When Ta3Nb3C4N2 (C2) is calculated with PBEsol (remark: doubtful: it includes the strain energy of another functional's geometry), the energy relative to the composition-weighted average of TaNbN2 and TaNbC2 in their C2 forms is -28.97 meV per atom.